Computed values

Compound & Symmetry & Functional & Calculated band-gap energy [eV] \\
\hline
WRu2VC4 & Pmm2 & r2SCAN meta-GGA & 0.0 \\
Au$_{9}$CdIn$_{2}$ & P-3m1, trigonal & HSE06 hybrid DFT & 0.0 \\